DFT results

## Mg₃Y₃AgZn₂ [P31m, No. 157], neutral antisite zinc on the yttrium sublattice, 27-atom cell
HSE12 results
N(E) within ~0.4 eV of EF: 0.526 states/eV per atom

## TaRh₆Pt₅ [Cmmm, No. 65], neutral antisite tantalum on the platinum sublattice (site 2 of 3), 36-atom cell
HSE06 results
N(E) within ~0.4 eV of EF: 0.678 states/eV per atom

## Pt₃AuZn₄ [P4/mmm, No. 123], nickel substitutional on platinum (site 2 of 2), 1 in 12
PBEsol results
substitutional energy: 0.66 eV

## LaGaTeS [Pm, No. 6]
EV93 results
harmonic average of the effective mass of holes over crystal directions: 0.472 m_0

## ordered MgS₀.₅Se₀.₅ [I-42d, No. 122], (110) surface, 8.2 Å film
PBEsol results
calculated energy gap: 2.91 eV

## Hf₄Zr₂AlAs₂ [Amm2, No. 38]
LDA results
remark: doubtful: it includes the strain energy of another functional's geometry
enthalpy of mixing ΔH_mix from the P-62m end members Zr₆AlAs₂ and Hf₆AlAs₂: 27.81 meV/atom

## γ-Nb₄N₃ [I4/mmm, No. 139], rhenium substitutional on niobium (5-fold site), 1 in 20
PBEsol results
substitutional energy: 2.88 eV

## Mg₃WRh₄ [I4/mmm, No. 139]
r²SCAN+D3(BJ)-ATM results
N(E) within ~0.2 eV of EF: 0.261 states/eV per atom

## Ti₂Pt₂Cu₂InAl [P-4m2, No. 115], neutral antisite titanium on the aluminum sublattice, 32-atom cell, from the pure elements
HSE06 results
remark: doubtful: it includes the strain energy of another functional's geometry
ΔEf: 1.14 eV

## 4H-niobium diselenide [P-6m2, No. 187], silicon substitutional on selenium (site 4 of 4), 3.12% Si
MS-B86bl results
remark: doubtful: the cells may differ in a second way, such as a distortion that only some of them made, so their differences needn't come from the stated change
N(E) within ~0.4 eV of EF: 0.628 states/eV per atom

## TaMoC2 [P-3m1], Ge substituting for C, 1 in 18
r2SCAN results
N(E) within ~0.4 eV of EF: 0.502 states/eV per atom

## WP2 [C2/m], Nb substituting for W, 1 in 12
HSE06 results
substitutional energy: -0.99 eV

## La₂NiPtO₆ [C2/m, No. 12], aluminum substitutional on nickel, 1 in 4
HSE06 results
remark: not the ground state; doubtful: the k-mesh, or the interpolation on it, may be too coarse
calculated highest occupied to lowest unoccupied eigenvalue gap: 0.184 eV

## TaWO₄ [Pmn2₁, No. 31], (100) surface, 6.9 Å film
HSE06 results
calculated energy gap: 0.00 eV

## In5P3As2 [C2]
r2SCAN results
harmonic average of the effective mass of holes over crystal directions: 0.113 m_0

## BeCdSe₂ [Pna2₁, No. 33], bismuth substitutional on selenium (site 1 of 2), 1 in 16
r2SCAN results
substitutional energy: 3.36 eV

## MgCd2Zn2Se5 [R3m], (11-20) surface, 6.2 Å film
BLYP results
remark: doubtful: it includes the strain energy of another functional's geometry
surface energy per unit area: 0.29 J/m2

## Tl₂ZnF₄ [I4/mmm, No. 139], (001) surface, 6.9 Å film
PBEsol results
IP: 6.08 eV

## NiWO4 [P2/c], (110) surface, 10.6 Å film
PBEsol results
remark: not the ground state
magnetization M: 0.33 Bohr magnetons per atom

## BaPt₄Si₄ [I4/m, No. 87]
MACE-MPA-0 (machine-learned potential) results
V/N: 18.9 Å3/atom

## Ti₄AgIn₃ [I4/mmm, No. 139], neutral vacancy on the silver sublattice, 32-atom cell
r²SCAN+SOC results
N(E) within ~0.4 eV of EF: 0.989 states/eV per atom

## YHOSe [P2₁/m, No. 11], (010) surface, 13.8 Å film
HSE06 results
slab thickness between the outermost nuclei: 13.47 Å
shortest interatomic distance: 0.960 Å

## Hf₅RhSb₂ [I4/mcm, No. 140], (101) surface, 12.2 Å film
GAM results
remark: doubtful: it includes the strain energy of another functional's geometry
surface energy per unit area: 1.85 J/m2

## MgY5Sc4 [P4/mmm]
r2SCAN results
N(E) within ~0.2 eV of EF: 1.591 states/eV per atom